Simulation summary

A sheet of GaS (on the lattice of GaSe) was studied in PBE+D3(BJ), where its computed band gap equals 1.50 eV.
Experimentally, GaAs0.5Sb0.5 (alloy, F-43m) has a band gap of 0.81 eV. Ga2SbAs [P3m1] (P3m1 order with 25% unlike pairs) was studied in r2SCAN, where its computed band gap equals 0.00 eV.
In3GaAl2N6 [P3m1] was studied in PBE, where its computed band gap equals 0.45 eV.
Ga3AsSb2 [No. 119] (fixed Al3AsSb2 cell) was studied in r2SCAN (remark: doubtful), where its computed band gap equals 0.18 eV.